1. Ba2Ir5Ga2 (space group R-3m), (10-17) surface: r2SCAN surface energy per unit area 1.2 J m-2
2. Ir2Rh5Ta4Hf2Sb7 (space group C2, #5), helium in an interstitial position: MS2 (remark: in a cell of 20 atoms) He–host binding energy for a single guest atom -0.58 eV, partial atomic volume of a single added He atom 2.2 Å^3
3. Cu6Ca2P5 (space group I4/mmm, #139): r2SCAN shear modulus 56 GPa, modulus of elasticity in tension 142 GPa
4. Al3Na9Sb2As4 (space group Ibam, #72): r2SCAN+rVV10 bulk modulus B0 24 GPa
5. Sn2Rb4Te7 (space group C2, #5): r2SCAN+rVV10 mass per unit volume 4.38 g/cm^3, E_compound − E_competing phases 46 meV/atom, cohesive energy (E_coh) 2.88 eV atom⁻¹
6. strontium monogermanide (space group P212121, #19): PBEsol net spin moment 0.0 μB per atom
7. CuLi3S2 (space group P42/mcm, #132): HSE06 computed minimum direct band gap 3.49 eV, mass per unit volume 2.54 g/cm^3, E_compound − E_competing phases 8 meV/atom
8. Gd2Si2O7 (space group P41212), (001) surface: r2SCAN surface energy per unit area 1.1 J m-2
9. TiZr30CrO15N33 (space group P1, #1): r2SCAN average volume per atom 13 Å³ per atom
10. yttrium monoaluminate(001) surface (space group C2/c, #15): HSE06, as a correction to r2SCAN electron affinity (EA) from the HSE06 hybrid functional 0.78 eV, ionization energy I from DFT-HSE06 7.84 eV
11. CdAu2O4 (space group I41/a), (110) surface: band alignment in G0W0 (on r2SCAN's bands) (remark: a learned potential puts a cut that couldn't be used 0.17 J/m² lower) ionization energy (G0W0) 7.27 eV, E_vac − E_CBM (G0W0, most stable face) 4.39 eV
12. Ba12Zn11Zr2SnS28 (space group P1): HSEsol net spin moment 0.0 μB per atom